Computed values

formula & space group & theory & remark & alloy formation enthalpy from the C2/m parent compounds K4SiCN4 and Na4SiCN4 [meV/atom] \\
\hline
monoclinic NaK3SiCN4 & Cm, monoclinic & LDA & doubtful: it includes the strain energy of another functional's geometry & 17.08 \\